Computed values

a parallel bilayer of ZrS2 on GaSe midway between AbbA BcA and AbbA CaB stacking, sites lettered from the bottom, anions in capitals, strained to a common lattice by HSE06-D3(BJ) on r²SCAN+rVV10 geometries (remark: not checked against measurements) => potential step ΔV (upper minus lower vacuum) -18.4 mV
parallel-stacked bilayer BN (Ab Bc registry), under +4% biaxial strain, stacking listed bottom to top, anions in uppercase by rev-vdW-DF2 (remark: not checked against measurements) => potential step ΔV (upper minus lower vacuum) 163.2 mV, wavenumber of the rigid-layer shear mode 36.8 cm⁻¹, LB mode frequency (rigid-layer approximation) 85.4 cm⁻¹, average electrostatic potential at the top-layer atoms relative to the bottom-layer atoms 158.1 mV
a parallel bilayer of HfS2 on GaS in AbbA CaB stacking, sites lettered from the bottom, anions in capitals, strained to a common lattice by rev-vdW-DF2 (remark: not checked against measurements) => potential step ΔV (upper minus lower vacuum) 33.7 mV, wavenumber of the rigid-layer shear mode 12.9 cm⁻¹, LB mode frequency (rigid-layer approximation) 30.3 cm⁻¹
bilayer of α-In2Se3-type Ga2Se3 (fourfold side down) in AbBcA BcCaB stacking, stacking listed bottom to top, anions in uppercase by r²SCAN+rVV10 (remark: not checked against measurements) => potential step ΔV (upper minus lower vacuum) -2478.6 mV, sheet density of electrons donated by the lower layer to the upper layer -2.11 ×10¹² cm⁻²
AbA-BcB-stacked parallel H-MoTe2 bilayer, under +4% biaxial strain, stacking listed bottom to top, anions in uppercase by rev-vdW-DF2 (remark: not checked against measurements) => potential step ΔV (upper minus lower vacuum) -76.9 mV, wavenumber of the rigid-layer shear mode 17.4 cm⁻¹, LB mode frequency (rigid-layer approximation) 25.7 cm⁻¹, valence-band splitting Δv(K) between the two highest bands 88 meV, average electrostatic potential at the top-layer atoms relative to the bottom-layer atoms -74.7 mV
parallel-stacked MoSe2-on-WSe2 heterobilayer in the AbA BcB configuration, atomic planes listed from the bottom, A/B/C for anions, layers strained to share one in-plane unit cell by optB86b-vdW (remark: not checked against measurements) => potential step ΔV (upper minus lower vacuum) -91.2 mV, wavenumber of the rigid-layer shear mode 16.3 cm⁻¹, LB mode frequency (rigid-layer approximation) 27.3 cm⁻¹
H-WSTe/MoSe2 heterobilayer with AbA CaC stacking (top layer Te-W-S from the bottom up), atomic planes listed from the bottom, A/B/C for anions, layers strained to share one in-plane unit cell by rev-vdW-DF2 (remark: not checked against measurements) => potential step ΔV (upper minus lower vacuum) -1193.0 mV, wavenumber of the rigid-layer shear mode 17.2 cm⁻¹, LB mode frequency (rigid-layer approximation) 27.4 cm⁻¹
4-layer MoSe2 slab in the AbA CaC AcA CaC stacking configuration, stacking listed bottom to top, anions in uppercase by HSE06-D3(BJ) on r²SCAN+rVV10 geometries (remark: not checked against measurements) => potential step ΔV (upper minus lower vacuum) 47.0 mV, perpendicular 2D polarization P⊥ (positive from bottom to top) 0.416 pC/m